Computed values

## SiO2 on 4H-SiC(11-20), Si atom (bonded to 3 O at 1.62 to 1.65 Å and 1 Si at 2.49 Å; 1.3 Å from the defect's centre; 3.8 Å into the amorphous SiO2 from the interface) at an O vacancy (charge 0; 3.9 Å into the amorphous SiO2 from the interface) in a stack
HSE06 ΔSCF results
remark: atoms' shifts narrowly missed their lab check; one small model of the interface; the frozen core made Si's shifts 12% too large in test molecules; includes this model's interface dipole
core-level Si 2p binding-energy shift (relative to the mean line inside the 4H-SiC without the defect): 2.13 eV